Simulation summary

We ran rev-vdW-DF2 on BuOH adsorbed on bare W(110) (0.88 intact molecules per nm²) and found that its shortest O-W bond length between adsorbate and surface is 2.22 Å.